Calculated properties

Crystal & Symmetry & Case & Theory & Defect formation energy [eV] \\
\hline
triclinic NaBH3 & P-1, no. 2 & B_i⁰, supercell size: 60 atoms, reference: pure elements & PBEsol & 3.07 \\
tetragonal TaNb7 & I4/mmm, no. 139 & Va_Nb⁰ (site 1 of 3), in the tantalum-rich limit, using a cell of 32 atoms & PBEsol & 3.06 \\